Simulation summary

According to r²SCAN, TlPt₈Mg₇ in I4/mmm has a ρ_calc of 12.68 g/cm^3, an atomisation energy per atom of 4.51 eV atom⁻¹ and a DOS at the Fermi level of 0.192 per eV per atom.
According to r²SCAN, GaSi₃C₃N in Amm2 has a ρ_calc of 4.03 g/cm^3, a formation energy with respect to competing phases of 62 meV per atom and an atomisation energy per atom of 5.94 eV atom⁻¹.
At the r²SCAN level, Ta11Ru6Hg2 in I4/mmm shows a ρ_calc of 15.42 g/cm^3, a formation energy with respect to competing phases of 50 meV per atom, an atomisation energy per atom of 6.88 eV atom⁻¹ and a DOS at the Fermi level of 0.30 per eV per atom.
According to r²SCAN, AlAcN₂ in P2₁/c has a ρ_calc of 7.47 g/cm^3, a formation energy with respect to competing phases of 43 meV per atom and an atomisation energy per atom of 5.64 eV atom⁻¹.
At the r²SCAN+rVV10 level, InLaAs₂ in P3m1 shows a ρ_calc of 5.70 g/cm^3, a formation energy with respect to competing phases of 208 meV per atom and an atomisation energy per atom of 4.14 eV atom⁻¹.
According to r²SCAN, Au₃Co₂Ta₃ in P2/m has a ρ_calc of 16.22 g/cm^3, a formation energy with respect to competing phases of 105 meV per atom, an atomisation energy per atom of 5.49 eV atom⁻¹ and a DOS at the Fermi level of 0.50 per eV per atom.
According to r²SCAN, PtNi₃Mg₂ in P6₃/mmc has a ρ_calc of 8.44 g/cm^3, a formation energy with respect to competing phases of 28 meV per atom, an atomisation energy per atom of 4.20 eV atom⁻¹ and a DOS at the Fermi level of 0.55 per eV per atom.
According to r²SCAN, MoTe in P6₃/m (spin-unpolarized) has a ρ_calc of 4.24 g/cm^3 and an atomisation energy per atom of 4.21 eV atom⁻¹.
According to r²SCAN+rVV10, Ca₂Ag₂Bi₂Ge₂O₂H₂S₇ in P2₁/m has a ρ_calc of 5.20 g/cm^3, a formation energy with respect to competing phases of 95 meV per atom and an atomisation energy per atom of 3.88 eV atom⁻¹.
According to rev-vdW-DF2, InO in I4/mmm has a ρ_calc of 5.87 g/cm^3 and a formation energy with respect to competing phases of 15 meV per atom.
According to r²SCAN+rVV10, SnAl₂Na₂As₄ in P4̄2₁m has a ρ_calc of 4.04 g/cm^3, a formation energy with respect to competing phases of 75 meV per atom and an atomisation energy per atom of 3.28 eV atom⁻¹.
At the r²SCAN+rVV10 level, B1 yttrium arsenide shows a ρ_calc of 5.56 g/cm^3, an atomisation energy per atom of 5.53 eV atom⁻¹ and a DOS at the Fermi level of 0.08 per eV per atom. Experiment gives it a density of 5.59 g/cm³ (298 K) and a cohesive energy of 1043 kJ/mol (heats of formation).
At the r²SCAN+rVV10 level, Al₅BeMg₉Cu₅Te₂₀ in I4̄ shows a ρ_calc of 4.55 g/cm^3, a formation energy with respect to competing phases of 24 meV per atom and an atomisation energy per atom of 3.40 eV atom⁻¹.
At the r²SCAN+rVV10 level, ScNa₂SbSe₄ in R3̄m shows a ρ_calc of 4.59 g/cm^3, a formation energy with respect to competing phases of 21 meV per atom and an atomisation energy per atom of 3.79 eV atom⁻¹.
At the r²SCAN level, Hf₄GaS₈ in R3̄m shows a ρ_calc of 5.44 g/cm^3, a formation energy with respect to competing phases of 57 meV per atom, an atomisation energy per atom of 5.60 eV atom⁻¹ and a DOS at the Fermi level of 0.32 per eV per atom.
According to r²SCAN, ZnTi₂O in P6₃/mmc has a ρ_calc of 5.72 g/cm^3, an atomisation energy per atom of 4.84 eV atom⁻¹ and a DOS at the Fermi level of 0.386 per eV per atom.
At the r²SCAN level, Ga₃InZn₁₄O₂₀ in P2₁/m shows a ρ_calc of 5.86 g/cm^3, a formation energy with respect to competing phases of 27 meV per atom and an atomisation energy per atom of 4.05 eV atom⁻¹.
At the HSEsol level, Nb₃Pb₂AgO₁₀ in Imm2 shows a ρ_calc of 7.36 g/cm^3.
At the r²SCAN level, NaGa3Ge in P4/mmm shows a ρ_calc of 4.99 g/cm^3, a formation energy with respect to competing phases of 44 meV per atom, an atomisation energy per atom of 2.82 eV atom⁻¹ and a DOS at the Fermi level of 0.24 per eV per atom.
At the r²SCAN level, scandium molybdate (Sc₂Mo₃O₁₂) in R3̄c shows a ρ_calc of 2.91 g/cm^3, a formation energy with respect to competing phases of -67 meV per atom and an atomisation energy per atom of 6.14 eV atom⁻¹.
According to r²SCAN, W₄ThSrSi₄C₂ in P4/mmm has a ρ_calc of 10.12 g/cm^3, a formation energy with respect to competing phases of 41 meV per atom, an atomisation energy per atom of 6.47 eV atom⁻¹ and a DOS at the Fermi level of 0.39 per eV per atom.
At the r²SCAN+rVV10 level, WPbTe₃ in P1̄ shows a ρ_calc of 8.71 g/cm^3, an atomisation energy per atom of 4.03 eV atom⁻¹ and a DOS at the Fermi level of 0.111 per eV per atom.
At the r²SCAN level, Se₈S in P3₁21 shows a ρ_calc of 4.20 g/cm^3, a formation energy with respect to competing phases of 19 meV per atom and an atomisation energy per atom of 2.56 eV atom⁻¹.
According to GGA-PBEsol, Ni₃Ge₂Si in P2₁/c has a ρ_calc of 7.63 g/cm^3, a formation energy with respect to competing phases of 11 meV per atom and a DOS at the Fermi level of 0.28 per eV per atom.